Formula; Symmetry; Case; Method; Remark; Result; experiment
tetragonal CsKVF2Br4; I-4m2; -; HSE06; -; "hole mass (harmonic mean over directions) 1.318 m_e; largest spin moment on one atom 1.005 μB"; -
Ba2ScTaO6; P4/mmm; -0.5% uniaxial strain along [001]; PET-OMat-S (machine-learned potential); -; volume 14.4 Å³ per atom; -
rhombohedral InSnSe; R-3m; -; SevenNet-l3i5+D3(BJ) (machine-learned potential); -; "shear modulus (Hill average) 10.71 GPa; Young's modulus (Hill average) 28.88 GPa; elastic constant C11 53.00 GPa; elastic constant C12 29.64 GPa; elastic constant C13 19.58 GPa; elastic constant C33 45.36 GPa"; -
tetragonal Sr2IrPt3Tl4; P-4m2; -; vdW-DF-C09; -; volume 23.6 Å³ per atom; -
CdSn3Se2Te2; R3m; -; HSE06; -; calculated smallest direct gap 0.357 eV; -
rhombohedral ordered Mg0.25Hg0.75S; R3m; +1% [1-100] uniaxial strain; TM; -; volume 25.0 Å³ per atom; -
TiCo2NiSi5; P3m1; -; r2SCAN; -; volume 13.2 Å³ per atom; -
triclinic Pb3HgTe4; P1; -; MS-PBEl; -; electron effective mass 0.23 electron masses; -
monoclinic CaO4; C2/c; -; PBEsol; -; formation energy -1.08 eV per atom; -
V5Se4; I4/m; +3% uniaxial strain along [100]; r2SCAN; -; "lattice constant c 3.323 Å; density 6.534 g/cm³; mean distance to the nearest neighbour 2.498 Å; shortest distance from Se to its first shell of neighbours 2.467 Å; longest distance from Se to its first shell of neighbours 2.665 Å; mean transverse strain -0.977 %"; -
rhombohedral CdTiCl6; R-3; -; r2SCAN; -; electron effective mass 1.49 electron masses; -
ZrSn2S6; P-3m1; -; r2SCAN+rVV10; doubtful: it includes the strain energy of another functional's geometry; formation energy -1.01 eV per atom; -
orthorhombic titanium trisulfide (TiS3); Cmcm; -; r2SCAN+D3(BJ); -; "lattice constant a 4.975 Å; lattice constant b 17.66 Å; lattice constant c 3.400 Å; density 3.202 g/cm³; mean distance to the nearest neighbour 2.239 Å"; TiS3 (P21/m): density = 3.25 g/cm³ (x-ray)
orthorhombic Ba3BiAs4; Immm; +0.75% [001] uniaxial strain; r2SCAN; -; "lattice constant a 4.867 Å; lattice constant b 6.465 Å; lattice constant c 17.28 Å; density 5.622 g/cm³; mean distance to the nearest neighbour 2.868 Å; shortest distance from As to its first shell of neighbours 2.447 Å"; -
monoclinic Mn2Co2Al7; C2/m; -; r2SCAN; -; "density of states within about 0.4 eV of the Fermi level 0.377 states/eV per atom; spin polarisation near the Fermi level -21.70 %; largest spin moment on one atom 2.639 μB"; -
rhombohedral In5Al2N3P4; R3m; -; PET-OMAD-S (machine-learned potential); -; "elastic constant C44 33.24 GPa; Poisson's ratio (Hill average) 0.313; Vickers hardness (empirical estimate) 5.737 GPa; longitudinal speed of sound in a polycrystal 5.376 km/s; transverse speed of sound in a polycrystal 2.803 km/s; elastic Debye temperature 347.1 K"; -
tetragonal Ta2CrCo; P4/mmm; -; HISS; -; bulk modulus 248 GPa; -
Sr3ZnSb2O9; P-3m1; -; LDA; -; hole mass (harmonic mean over directions) 1.048 m_e; -
cubic UNiCu4; F-43m; -; r2SCAN; -; formation energy 0.08 eV per atom; -
tetragonal Fe3Co3Pt2; P4mm; -; PBEsol; -; "lattice constant a 2.763 Å; lattice constant c 12.58 Å; density 12.70 g/cm³; mean distance to the nearest neighbour 2.454 Å"; -
tetragonal Ag8Sn; I4/mmm; -; GFN1-xTB (tight binding); -; "elastic constant C44 35.71 GPa; Poisson's ratio (Hill average) 0.397; longitudinal speed of sound in a polycrystal 4.089 km/s; transverse speed of sound in a polycrystal 1.690 km/s; elastic Debye temperature 215.9 K"; -
rhombohedral ordered Sr0.8Ca0.2Te; R-3m; -; TM; -; calculated band gap 1.75 eV; -
Ag2CuAl6; Immm; -; HSE06; -; volume 17.7 Å³ per atom; -
hexagonal CaLiP; P63/mmc; -; RPA@r2SCAN; doubtful: it includes the strain energy of another functional's geometry; formation energy -1.14 eV per atom; -
tetragonal VRuCoIn; P4mm; -; PBEsol; -; "density of states within about 0.2 eV of the Fermi level 0.865 states/eV per atom; mean Fermi velocity 1.523 10⁵ m/s; spin polarisation near the Fermi level 31.92 %; shear modulus (Hill average) 76.28 GPa; Young's modulus (Hill average) 202.2 GPa; elastic constant C11 302.6 GPa"; -
rhombohedral KSmSe2; R-3m; lattice fixed to that of KSmTe2; MS-PBEl; -; "density of states within about 0.2 eV of the Fermi level 1.299 states/eV per atom; mean Fermi velocity 0.402 10⁵ m/s; spin polarisation near the Fermi level 99.74 %; largest spin moment on one atom 5.203 μB"; -
monoclinic Bi4Te4SeS; P2/m; -; PBEsol0; -; calculated smallest direct gap 1.357 eV; -
PbZn3Te4; R3m; -; HSE06; -; calculated smallest direct gap 1.877 eV; -
tetragonal MnPd6In; P4/mmm; -; PBEsol; -; formation energy -0.32 eV per atom; -
cubic plutonium monosilicide (PuSi); Fm-3m; -; LDA; not the ground state; "density of states within about 0.2 eV of the Fermi level 4.298 states/eV per atom; mean Fermi velocity 1.004 10⁵ m/s; spin polarisation near the Fermi level 71.63 %; largest spin moment on one atom 4.556 μB"; -
tetragonal TaPd6Al; P4/mmm; -; PET-OMat-S (machine-learned potential); -; formation energy -0.60 eV per atom; -
tetragonal CuYS2; P-4m2; -; WC; -; "onset of strong absorption (10 per μm) 2.229 eV; reflectance at 589 nm 32.44 %; refractive index at 589 nm 3.620; extinction coefficient at 589 nm 0.296; refractive index at 193 nm 1.962; extinction coefficient at 193 nm 1.845"; -